According to r2SCAN+rVV10, CuAuBr2Cl2 (space group No. 15) has a volume per atom of 26.2 Å³/atom.